First-principles data

At the r2SCAN level, ThOs₂Ge₂ (I4/mmm, No. 139) shows an electrons per atom (filled shells, Ge 4s) of 1.3, a band centre from the Fermi level (filled shells, Ge 4s) of -9.77 eV, an electrons per atom (filled shells, Ge 4p) of 2.8 and a band centre from the Fermi level (filled shells, Ge 4p) of -4.07 eV.
According to r2SCAN, Au₄Zn₅ (C2/m, No. 12) has an electrons per atom (filled shells, Au 5d) of 9.8, a band centre from the Fermi level (filled shells, Au 5d) of -5.25 eV, an electrons per atom (filled shells, Zn 3d) of 10 and a band centre from the Fermi level (filled shells, Zn 3d) of -7.94 eV.
At the r2SCAN+rVV10 level, K₂ScNpSe₄ (P2/m, No. 10) shows an electrons per atom (filled shells, K 3p) of 6.0, a band centre from the valence band top (filled shells, K 3p) of -14.76 eV, an electrons per atom (filled shells, Sc 3d) of 1.5, an electrons per atom (filled shells, Np 6d) of 2.0, an electrons per atom (filled shells, Np 5f) of 4.2 and a band centre from the valence band top (filled shells, Np 5f) of -0.78 eV.
According to r2SCAN, SrBr₂·2H₂O (C2/c, No. 15) has an electrons per atom (filled shells, O 2p) of 5.0, a band centre from the valence band top (filled shells, O 2p) of -4.90 eV, an electrons per atom (filled shells, H 1s) of 0.4, a band centre from the valence band top (filled shells, H 1s) of -7.42 eV, an electrons per atom (filled shells, Br 4p) of 5.7 and a band centre from the valence band top (filled shells, Br 4p) of -0.87 eV.
According to r2SCAN, SrCu₂Si₂ (I4/mmm, No. 139) has an electrons per atom (filled shells, Cu 3d) of 9.7, a band centre from the Fermi level (filled shells, Cu 3d) of -3.44 eV, an electrons per atom (filled shells, Si 3p) of 3.5 and a band centre from the Fermi level (filled shells, Si 3p) of -2.89 eV.
According to r2SCAN, Cu₃AsS (P2₁/m, No. 11) has an electrons per atom (filled shells, S 3p) of 4.9 and a band centre from the Fermi level (filled shells, S 3p) of -4.04 eV.
According to r2SCAN, Cu₆GaO₈Br (Fm-3m, No. 225) has an electrons per atom (filled shells, Cu 3d) of 9.2, a band centre from the valence band top (filled shells, Cu 3d) of -2.99 eV, an electrons per atom (filled shells, Ga 4s) of 0.6, a band centre from the valence band top (filled shells, Ga 4s) of -6.29 eV, an electrons per atom (filled shells, Ga 4p) of 0.7 and a band centre from the valence band top (filled shells, Ga 4p) of -4.78 eV.
According to r2SCAN+rVV10, SnSb₄Te₇ (P-3m1, No. 164) has an electrons per atom (filled shells, Te 5s) of 1.9, a band centre from the valence band top (filled shells, Te 5s) of -11.47 eV, an electrons per atom (filled shells, Te 5p) of 4.3 and a band centre from the valence band top (filled shells, Te 5p) of -2.97 eV.
At the r2SCAN level, Y3MgAg3In2 (Amm2) shows an electrons per atom (filled shells, In 5p) of 2.7 and a band centre from the Fermi level (filled shells, In 5p) of -2.29 eV.
According to r2SCAN+rVV10, C₉H₁₁AlO₂S (P-1, No. 2) has an electrons per atom (filled shells, Al 3p) of 1.0, a band centre from the valence band top (filled shells, Al 3p) of -4.59 eV, an electrons per atom (filled shells, H 1s) of 0.8, a band centre from the valence band top (filled shells, H 1s) of -5.32 eV, an electrons per atom (filled shells, C 2p) of 2.9 and a band centre from the valence band top (filled shells, C 2p) of -3.76 eV.
According to r2SCAN, NpTeO₆ (R-3, No. 148) has an electrons per atom (filled shells, Te 5p) of 1.1, a band centre from the valence band top (filled shells, Te 5p) of -5.45 eV, an electrons per atom (filled shells, O 2p) of 4.7 and a band centre from the valence band top (filled shells, O 2p) of -2.35 eV.
At the r2SCAN+U level, Sr₂Fe₂O₅ (Fmmm, No. 69) shows an electrons per atom (filled shells, Fe 3d) of 5.7, a band centre from the valence band top (filled shells, Fe 3d) of -5.72 eV, an electrons per atom (filled shells, O 2p) of 5.2 and a band centre from the valence band top (filled shells, O 2p) of -2.55 eV.